First-principles data

- Sr3IrN3 [P63/m], (0001) surface, 7.9 Å film: HSE06 hybrid DFT (remark: doubtful: it includes the strain energy of another functional's geometry) surface energy 0.71 J/m2